Computed values

[r²SCAN] Zr2Ir5Al in Pbam, #55: spectral reflectance R(λ) at 450 nm = 53 %, spectral reflectance R(λ) at 550 nm = 52 %, spectral reflectance R(λ) at 633 nm = 50 %, spectral reflectance R(λ) at 650 nm = 50 %
[r²SCAN] Mg4PdZn2 in R-3m, #166: spectral reflectance R(λ) at 450 nm = 69 %, spectral reflectance R(λ) at 550 nm = 67 %, spectral reflectance R(λ) at 633 nm = 64 %, spectral reflectance R(λ) at 650 nm = 64 %